Calculated properties

According to RPBE + harmonic transition-state theory on rescaled r2SCAN geometries and vibrations, Br migration by the interstitial mechanism in Ni3Al in Pm-3m (on the way Br takes a site of Ni and pushes that atom out, under 1 bar of Br2, as if the solution stayed dilute and no compound formed) (remark: not checked against measurements; run without spin, though r2SCAN would give the crystal moments; the small cell strains the interstitial, raising its energy; the small cell strains the saddle, raising its energy) has a common logarithm of the permeability coefficient in atoms per metre per second at 100 °C of -66.3, a common logarithm of the permeability coefficient in atoms per metre per second at 400 °C of -29.1 and a common logarithm of the permeability coefficient in atoms per metre per second at 800 °C of -11.8.
At the HSE06 ΔSCF level, a Si atom (bonded to 3 O at 1.64 to 1.69 Å and 1 N at 1.67 Å; bonded to the added N; 0.6 Å into the amorphous SiO2 from the interface) at an O vacancy with added N (charge -1; 0.3 Å into the monoclinic HfO2 from the interface) in a stack of monoclinic HfO2(001) on amorphous SiO2 (remark: atoms' shifts narrowly missed their lab check; one small model of the interface; the frozen core made Si's shifts 12% too large in test molecules) shows an EB(Si 2p, with defect) − EB(Si 2p, same atom without defect) of -1.25 eV.
At the r2SCAN on HSE06 geometries level, Cd on Ga's site next to Zn on Ga's site in wurtzite GaN in P63mc (charge 0, spin 1, about C1 symmetry, nucleus: Ga with 4 N at 1.93 to 1.95 Å, 1.93 Å from the atom with the most spin, mean of 2 alike) (remark: the isotropic part lacks core polarization; in a test radical the isotropic part was over 25% off the all-electron value) shows an isotropic hf interaction constant a of ⁶⁹Ga of -45.7 MHz and a ⁶⁹Ga anisotropic hyperfine parameter b (A∥ = a + 2b) of -0.85 MHz.
According to CCSD(T)//ωB97X-D3(BJ), the gas-phase protolysis TaH2Br3 + H2 → TaH3Br2 + HBr (remark: the same calculation in ωB97M-V missed its lab check on activation energies; the saddle lies below the separated products; its basis overbinds saddles with such heavy atoms, so the barrier is probably too low) has an activation enthalpy ΔH‡ at 298 K for the singlet pathway from isolated reactants of 130.9 kJ/mol.